The (001) surface of Ca2Pd2Ag [Immm] (ending in Ca over Pd2Ag) was studied in DFT-r2SCAN, where its tensile surface stress τ averaged over in-plane directions equals 1.4 N/m.

gray selenium(10-10) surface (top layer Se, then Se and Se) was studied in r2SCAN+rVV10, where its surface formation energy equals 0.2 J m-2. Experiment gives Se (P3121) a mean surface energy of 0.291 J/m² (sessile drop).

Magnesium at the hafnium position paired with silicon at the hafnium position in o-hafnium oxide [Pca21, #29] was studied in DFT-HSE06, where its total magnetization for charge state q = -2 equals 0 μB and its total magnetization for charge state q = -3 equals 1 μB.

Interstitial H in hexagonal Y2O2S [P-3m1] (in the growth that favours it most) was studied in r2SCAN with HSE06 band edges (remark: further charges may be stable), where its formation energy with the Fermi level at midgap equals 1.63 eV.

A statistically disordered mixed crystal of Co2FeGa0.75Si0.25 [Fm-3m, #225] was studied in DFT-r2SCAN, where its volume per atom equals 11 Å^3/atom.

Nitrogen at the oxygen position paired with sulfur at the oxygen position in alpha-quartz silica was studied in PBE0, where its binding energy (energy cost of separating the pair) for (N_O-S_O)⁺¹ from N_O⁰ + S_O⁺¹ equals 1.79 eV, its binding energy (energy cost of separating the pair) for (N_O-S_O)⁰ from N_O⁰ + S_O⁰ equals 0.19 eV and its binding energy (energy cost of separating the pair) for (N_O-S_O)⁻¹ from N_O⁻¹ + S_O⁰ equals 0.22 eV.

Nitrogen at the phosphorus position paired with antisite phosphorus on the indium sublattice in zinc-blende indium phosphide [F-43m, #216] was studied in DFT-r2SCAN, where its E(d = 4.9 Å) − E(nearest pair) for q = +2 (lowest found) equals -0.25 eV.

Within DFT-r2SCAN, the (101) surface of Hf2Pt2InSb [I-42d] (ending in half a plane of Pt over HfSb, from the bulk band edges) is found to have an EA of 3.4 eV.

Within r2SCAN with HSE06 band edges, lithium at the beryllium position in orthorhombic BeSeO3·H2O [P212121, #19] is found to have a (0/−1) CTL above the VBM of 1.87 eV and a (0/−1) CTL below the CBM of 4.71 eV.

Within DFT-r2SCAN, a small hole polaron in monoclinic Na2S2O3 (sodium thiosulfate) [P21/c, #14] is found to have an E_trap of 1.03 eV, a trap level above the valence band edge of 2.51 eV and a lattice deformation energy of 1.48 eV.

tetragonal SrBiS2F(0 0 1) surface [P4/nmm, #129] (top layer S, then Bi, from the bulk band edges) was studied in r2SCAN+rVV10, where its IP equals 5.3 eV.

A statistically disordered mixed crystal of CaZn2.5Pt2.5 [P6/mmm, #191] was studied in DFT-r2SCAN, where its volume per atom equals 17 Å^3/atom.

Within r2SCAN+U, orthorhombic BaY2CoO5(1 0 0) surface [Pnma, #62] (top layer 2 O, then Y) is found to have a surface formation energy of 1.2 J m-2.

Vanadium at the magnesium position in orthorhombic MgCd2S3 [Imm2, #44] was studied in r2SCAN with HSE06 band edges, where its zero-phonon line for hole capture in charge state 0 equals 2.11 eV, its Franck-Condon shift dFC for capture of a hole by a center of charge 0 equals 0.51 eV, its average vibrational quantum for hole capture by a center of charge 0 equals 34 meV, its S (Huang–Rhys, lower bound) for h⁺ capture at q = 0 equals 15.1, its crossing-point barrier for nonradiative multiphonon hole capture by the center in charge state 0 equals 1.27 eV and its PL peak position for radiative hole capture by the 0 charge state equals 1.60 eV.

Within r2SCAN+rVV10, a self-trapped electron in MgCd2Te3 [Cc] (remark: no self-trapped carrier was found) is found to have an E_trap of 0.00 eV.

Within DFT-r2SCAN, orthorhombic Ca2YGa8(1 0 0) surface [Immm, #71] (top layer Ca2YGa8, then Ca2YGa8) is found to have a tensile surface stress τ averaged over in-plane directions of 2.0 N/m.

Within r2SCAN with HSE06 band edges, potassium at the barium position in monoclinic Ba2GeO4 (barium orthogermanate) [P21/c, #14] (site multiplicity 4, Wyckoff letter e, coordinates 0.32 0.66 0.58) is found to have a number of singly occupied orbitals in the +1 charge state of 0.00, a number of singly occupied orbitals in the 0 charge state of 1 and a number of singly occupied orbitals in the -1 charge state of 0.00.

Within DFT-HSE06, tin at the arsenic position in monoclinic Sr2Zn2As3 [C2/m, #12] (Wyckoff position 4i (0.43, 0, 0.38)) is found to have a (+1/0) CTL above the VBM of 0.14 eV, a (+1/0) CTL below the CBM of 0.51 eV, a (0/−1) CTL above the VBM of 0.53 eV and a (0/−1) CTL below the CBM of 0.12 eV.

Zinc at the scandium position in orthorhombic MgScGaO4 [Imma, #74] was studied in r2SCAN with HSE06 band edges (remark: further charges may be stable), where its (0/−1) CTL above the VBM equals 1.53 eV and its (0/−1) CTL below the CBM equals 3.25 eV.

Within r2SCAN with HSE06 band edges, a boron vacancy in monoclinic SrMgB2O5 [P21/c, #14] (site multiplicity 4, Wyckoff letter e, coordinates 0.18 0.09 0.43) is found to have a zero-phonon line for hole capture in charge state -2 of 3.70 eV, a Franck-Condon shift dFC for capture of a hole by a center of charge -2 of 2.49 eV, an average vibrational quantum for hole capture by a center of charge -2 of 29 meV, a S (Huang–Rhys, lower bound) for h⁺ capture at q = -2 of 86.8, a crossing-point barrier for nonradiative multiphonon hole capture by the center in charge state -2 of 0.15 eV and a PL peak position for radiative hole capture by the -2 charge state of 1.21 eV.

A small hole polaron in orthorhombic KNb3O8 (potassium triniobate) [Cmcm, #63] was studied in DFT-r2SCAN, where its E_trap equals 0.75 eV, its trap level above the valence band edge equals 1.91 eV, its lattice deformation energy equals 1.16 eV and its activation energy for hopping equals 0.21 eV.

Within DFT-r2SCAN, tetragonal PdSi3P4(1 0 2) surface [I-42m, #121] (top layer PdSi3P4, then PdSi3P4) is found to have an offset of occupied surface levels above the VB edge of 0.46 eV and a tensile surface stress τ averaged over in-plane directions of 1.0 N/m.

Interstitial H in Zn5Se4S [R3m] (in the growth that favours it most) was studied in r2SCAN with HSE06 band edges, where its formation energy with the Fermi level at midgap equals 1.98 eV.

Within r2SCAN+rVV10 with HSE06 band edges, fluorine at the tellurium position in tetragonal CuGa2AsTe2 [I-4m2, #119] (in the growth environment that most promotes this defect) is found to have a formation energy (charge +1, Fermi level at VBM) of 1.77 eV, a formation energy (charge 0, Fermi level at VBM) of 2.51 eV, a formation energy (charge -1, Fermi level at VBM) of 2.76 eV, a formation energy (charge -2, Fermi level at VBM) of 4.09 eV and a formation energy (charge -3, Fermi level at VBM) of 5.08 eV.

Within r2SCAN with HSE06 band edges, antisite strontium on the copper sublattice in tetragonal SrCuSF [P4/nmm, #129] (in the growth environment that most promotes this defect) is found to have a formation energy (charge +1, Fermi level at VBM) of 2.87 eV.

The (10-11) surface of Fe3SnGe [R-3m] (ending in FeGe over Sn) was studied in DFT-r2SCAN, where its tensile surface stress τ averaged over in-plane directions equals 2.3 N/m.

Within DFT-HSE06, oxygen at the nitrogen position paired with a boron vacancy in cubic BN (boron nitride) [F-43m, #216] is found to have a binding energy (energy cost of separating the pair) for (O_N-V_B)⁺¹ from O_N⁺¹ + V_B⁰ of 1.29 eV, a binding energy (energy cost of separating the pair) for (O_N-V_B)⁰ from O_N⁺¹ + V_B⁻¹ of 2.90 eV and a binding energy (energy cost of separating the pair) for (O_N-V_B)⁻¹ from O_N⁺¹ + V_B⁻² of 3.54 eV.

Within DFT-r2SCAN, monoclinic La5Co2(1 0 0) surface [C2/c, #15] (top layer La, then Co) is found to have a surface formation energy of 0.8 J m-2.

A neutral H vacancy in BaB12H12 [P31c] (site 6c at 0.09 0.42 0.82, H-rich) was studied in DFT-r2SCAN, where its unrelaxed defect formation energy equals 2.12 eV and its change in total magnetic moment equals 1 μB.

Fluorine at the chlorine position in monoclinic NbSeCl3 [P2/c, #13] (4g site at (0.16, 0.18, 0.54), under growth conditions most favorable to the defect) was studied in r2SCAN+rVV10 with HSE06 band edges, where its formation energy (charge 0, Fermi level at VBM) equals 0.40 eV.

A neutral O vacancy in V2WO8 [Cm] (site 2a at 0.0 0 0.62, O-rich) was studied in DFT-r2SCAN, where its defect formation enthalpy ΔHf equals 1.5 eV.

Within r2SCAN+rVV10, the (101) surface of Sr2Bi [I4/mmm] (ending in half a plane of Sr over Sr and Bi) is found to have a tensile surface stress τ averaged over in-plane directions of 0.4 N/m.